BiLiOS (space group #129)
functional: PBE+D3(BJ)
polycrystalline shear modulus in the Voigt-Reuss-Hill approximation: 40.97 GPa
aggregate Young's modulus Y (VRH): 103.7 GPa
C$_{11}$: 150.0 GPa
C$_{12}$: 62.80 GPa
C$_{13}$: 44.57 GPa

CoMnNi$_5$Pt (space group #47), -0.5% biaxial strain in the (001) plane
functional: PET-OMat-S (machine-learned potential)
strain-induced change in total energy: 0.652 meV/atom
half-trace of the in-plane stress tensor (compression negative): -1.773 GPa

O$_8$Sn$_3$Ti (space group #42), at 3 GPa
functional: SevenNet-0+D3(BJ) (machine-learned potential)
volume per atom: 27.1 Å³/atom

ordered GaTe$_{0.125}$Se$_{0.875}$ (space group #156)
functional: PBE+D3(BJ)
volume per atom: 25.2 Å³/atom

PbZn2PAs (space group P4mm)
functional: LAK
calculated electronic band gap: 0.41 eV

HfLi$_8$O$_6$ (space group #148), +0.8% biaxial strain in the (0001) plane
functional: GGA-PBEsol
a: 5.486 angstrom
c-axis lattice parameter: 15.28 angstrom
calculated density: 4.128 g/cm3
mean nearest-neighbour distance: 1.935 angstrom
distance from oxygen to the closest atom in its first coordination shell: 1.888 angstrom
longest center-to-vertex distance in the O coordination polyhedron: 2.406 angstrom

ordered Ge$_{0.75}$Si$_{0.25}$O$_2$ (space group #5), +2% biaxial strain in the (001) plane
functional: r²SCAN
conduction-band effective mass: 0.50 m0

CaFCl (space group P63/mmc)
functional: DFT-LDA
calculated direct gap E$_g$,dir: 5.209 eV

Al$_2$InSb$_3$ (space group #119)
functional: DFT-LDA
lowest optical phonon frequency at Γ (imaginary shown as negative): 46.38 cm-1

hcp Y (space group P63/mmc), +0.75% uniaxial strain along [11-20]
functional: GGA-PBEsol
remark: without LO-TO splitting
highest optical phonon frequency at Γ: 152 cm-1

Ge$_6$Si$_5$Sn (space group #25), -1% uniaxial strain along [100]
functional: PET-OMat-S (machine-learned potential)
volume per atom: 22.9 Å³/atom

bismuth orthovanadate (space group #65)
functional: GGA-PBE
N(E) within ~0.2 eV of E$_F$: 0.098 states/eV per atom

ordered MgGe$_{0.5}$Si$_{0.5}$O$_3$ (space group #146), +0.5% biaxial strain in the (0001) plane
functional: rigid-ion Morse (force field)
strain-induced change in total energy: 0.727 meV/atom
half-trace of the in-plane stress tensor (compression negative): 2.403 GPa

O$_4$TaV (space group #109), on the lattice of TaNbO4
functional: GGA-PBEsol
mean nearest-neighbour distance: 1.994 angstrom
avg. NN distance at the V site (6 neighbors): 2.041 angstrom

LuYAl2O6 (space group P4/mmm), at 3 GPa
functional: GGA-PBEsol
harmonic mean of the directional hole effective masses: 0.724 m0

AuAg8In2Sb (space group Amm2), +0.8% biaxial strain in the (001) plane
functional: GGA-PBEsol
volume per atom: 18.4 Å³/atom

Nb$_4$NiSi (space group #124)
functional: GGA-PBE
magnetization M: 0.00 μ_B/atom

Li4AlTaO6 (space group Amm2), +1.5% biaxial strain in the (100) plane
functional: GGA-PBEsol
a: 3.934 angstrom
length of lattice vector b: 10.48 angstrom
c-axis lattice parameter: 6.269 angstrom
calculated density: 4.261 g/cm3
mean nearest-neighbour distance: 1.878 angstrom
distance from lithium to the closest atom in its first coordination shell: 1.950 angstrom

ordered In$_{0.5}$Ga$_{0.5}$Sb (space group #156), -1% uniaxial strain along [11-20]
functional: r2SCAN+D4
calculated electronic band gap: 0.00 eV
measured: unstrained In0.5Ga0.5Sb (alloy, F-43m): band gap = 0.34 eV

Cd5S3Se2 (space group R3m)
functional: PET-OMat-S (machine-learned potential)
volume per atom: 27.6 Å³/atom

Gd$_2$In$_{14}$Ru$_7$Tl$_2$ (space group #65)
functional: PBE+U
formation energy per atom: 0.02 eV atom⁻¹

MoSi$_6$W$_2$ (space group #12), -0.75% uniaxial strain along [100]
functional: rev-vdW-DF2
N(E) within ~0.2 eV of E$_F$: 0.083 states/eV per atom

HfO$_8$Sn$_3$ (space group #166)
functional: GGA-PBE
remark: doubtful
harmonic mean of the directional hole effective masses: 3.054 m0

Na2TiMoO6 (space group P4/mmm)
functional: MACE-MPA-0 (machine-learned potential)
K$_0$: 168 GPa